Formula, Symmetry, Method, Remark, Result
cubic Ca3FeAlSi3O12, "Ia-3, #206", r2SCAN+U, -, dNN(Si–O) 1.65 Å; dNN(Al–O) 1.94 Å; dNN(Fe–O) 2.02 Å; dNN(Ca–O) 2.34 Å
tetragonal FrClO4, "P4_2/nmc, #137", DFT-r2SCAN, -, splitting of the top two valence bands 0.00 eV
orthorhombic Sb2Te, "Cmcm, #63", r2SCAN+rVV10, "metallic, and in good metals electrons carry most of the heat", "electronic contribution to the thermal conductivity (WF law, PBEsol with SOC, 300 K) 34 W/(m·K); B/G 4.42; longitudinal wave velocity 3.29 km s⁻¹; transverse speed of sound 1.37 km s⁻¹; mean acoustic wave velocity 1.55 km s⁻¹; T_Debye 148 K; κL,min 0.35 W/(m·K)"
rhombohedral ordered Ba0.8Ca0.2S, "R-3m, #166", DFT-HSE06, -, theoretical min. direct gap 3.31 eV; theoretical band gap including spin-orbit coupling 3.01 eV
monoclinic Rb2CaThSe4, "P2/m, #10", r2SCAN+rVV10, -, per-atom electron population of the occupied Rb(4p) states 6.0; occupied Rb 4p band centre relative to the VBM -10.26 eV; per-atom electron population of the occupied Th(6d) states 2.3; per-atom electron population of the occupied Th(5f) states 0.6; occupied Th 5f band centre relative to the VBM -0.82 eV; per-atom electron population of the occupied Se(4p) states 5.0
La2Pd2GeP, P-6m2, DFT-r2SCAN, -, per-atom electron population of the occupied La(5d) states 1.9; normalized first moment of the occupied La 5d projected density of states about EF -2.48 eV; per-atom electron population of the occupied La(4f) states 0.2; normalized first moment of the occupied La 4f projected density of states about EF -1.66 eV; per-atom electron population of the occupied Pd(4d) states 9.2; normalized first moment of the occupied Pd 4d projected density of states about EF -3.22 eV
La4Co2Cu, Cmcm, DFT-r2SCAN, -, 450 nm reflectance 61 %; 550 nm reflectance 61 %; 633 nm reflectance 63 %; 650 nm reflectance 63 %
tetragonal ScMnAl5, "P4/mmm, #123", DFT-r2SCAN, -, theoretical E_gap 0.00 eV